First-principles data

crystal & space group & system & functional & remark & result \\
\hline
Pt$_{4}$Mg & I4/m & - & r2SCAN & - & V$_{zz}$(Pt) -3.05 ×10²¹ V/m²; asymmetry parameter η of the Pt EFG tensor 0.78 \\
GaFeMn & Pnma & - & r²SCAN with spin–orbit coupling & - & magnetocrystalline anisotropy energy per unit volume 0.22 MJ/m³; magnetocrystalline anisotropy energy 0.027 meV per magnetic atom; anisotropy field B$_{a}$ 0.33 T; hardness parameter κ 0.31; theoretical (BH)_max 358 kJ/m³ \\
Sr3Rh8B6 & Fmmm & - & r²SCAN with spin–orbit coupling & The undoped crystal's own electrons and holes change the coefficient by 10 μV/K or more up to 10²¹ per cm³ at 300 K, up to 10²¹ at 600 K and up to 10²¹ at 900 K, and the second set's often at heavier doping and lower temperature too. Those values, of which some even have their sign reversed, hang on the overlap, and on giving electrons and holes the same relaxation time. r2SCAN can close a real gap & undoped Seebeck coefficient at 300 K in the density-of-states scattering model -3 μV K⁻¹ \\
K3ScNp2Te6 & C2/m & - & r²SCAN+rVV10 shifted to the HSE06 gap & - & 589 nm absorption coefficient due to k-conserving transitions 13 per μm \\
Ca$_{6}$ON$_{2}$F$_{3}$ & C2/m & - & r2SCAN & - & atomic volume 15.7 Å³ per atom \\
ZnMn$_{2}$Cr & P4/mmm & - & r²SCAN with spin–orbit coupling & - & Cr orbital moment for magnetization along the c axis -0.015 μ_B; Mn orbital moment for magnetization along the c axis 0.007 μ_B; Zn orbital moment for magnetization along the c axis -0.003 μ_B; Cr orbital moment for magnetization along the a axis -0.015 μ_B; Mn orbital moment for magnetization along the a axis 0.008 μ_B; Zn orbital moment for magnetization along the a axis -0.002 μ_B \\
TiHg$_{2}$CsI$_{8}$ & P$\bar{1}$ & - & r²SCAN+U+rVV10 & - & magnitude of the Hg quadrupole coupling constant 222 MHz; highest nuclear quadrupole resonance frequency of mercury 125 MHz \\
rutile HfO$_{2}$ & P4$_{2}$/mnm & native Hf interstitial & r²SCAN with HSE06 band edges & further charges may be stable & transition level (4-/-) above E$_{v}$ 5.18 eV; transition level (4-/-) below E$_{c}$ 0.46 eV \\
SmIr3B2 & P6/mmm & holes & HSE06 & - & thermoelectric power (TEP) at 900 K with doping of 1e+18 per cubic centimetre -15 μV K⁻¹; thermoelectric power (TEP) at 900 K with doping of 1e+19 per cubic centimetre -15 μV K⁻¹; thermoelectric power (TEP) at 900 K with doping of 1e+20 per cubic centimetre -15 μV K⁻¹; thermoelectric power (TEP) at 900 K with doping of 1e+21 per cubic centimetre -14 μV K⁻¹ \\
MgCu$_{2}$ in contact with CdZnTe$_{2}$ (001) & - & - & r²SCAN with HSE06 band edges & this method failed its lab check & n-SBH 0.42 eV; p-SBH 1.06 eV \\
NiPt2Te4 & C2/m & - & r2SCAN & - & V$_{zz}$(Pt) -2.95 ×10²¹ V/m²; asymmetry parameter η of the Pt EFG tensor 0.68 \\
Ni$_{17}$Sr$_{2}$ & R$\bar{3}$m & - & r²SCAN with spin–orbit coupling & - & magnetocrystalline anisotropy energy per unit volume 0.73 MJ/m³; magnetocrystalline anisotropy energy 0.065 meV per magnetic atom; anisotropy field B$_{a}$ 3.7 T; hardness parameter κ 1.92; theoretical (BH)_max 49 kJ/m³ \\
AuAgCl$_{4}$ & C2/c & O substituting for Cl, site 8f at 0.12 0.02 0.41 & HSE06 & - & donor level (0/+) above E$_{v}$ 0.09 eV; donor level (0/+) below E$_{c}$ 1.68 eV \\
Ba2GdTaO6 & C2/m & - & r²SCAN with spin–orbit coupling & - & orbital moment of Gd with magnetisation in the [1 0 0.57] direction 0.016 μ_B; orbital moment of Gd with magnetisation in the [0.18 0 1] direction 0.016 μ_B \\
ordered Bi$_{2}$Te$_{2.5}$Se$_{0.5}$ & C2/m & holes & r²SCAN with spin–orbit coupling & The undoped crystal's own electrons and holes change the coefficient by 10 μV/K or more up to 10²¹ per cm³ at 300 K, up to 10²¹ at 600 K and up to 10²¹ at 900 K, and the second set's often at heavier doping and lower temperature too. Those values, of which some even have their sign reversed, hang on the overlap, and on giving electrons and holes the same relaxation time. r2SCAN can close a real gap. HSE06 gives these bands no gap & thermoelectric power (TEP) at 300 K with doping of 1e+20 per cubic centimetre -9 μV K⁻¹ \\
ZnAuAgPt & P4mm & 197Au Mössbauer spectroscopy & r2SCAN & - & Au quadrupole splitting 0.81 mm/s; V$_{zz}$(Au) 7.65 ×10²¹ V/m²; asymmetry parameter η of the Au EFG tensor 0.00 \\